DFT results

DFT-r2SCAN gives the Y2AlGe3 (1 0 0) surface (Pnma) (outermost layer half a layer of Y, subsurface half a layer of Ge, half a layer of Y and Ge) an isotropic surface stress f (tensile positive) of 0.1 N/m.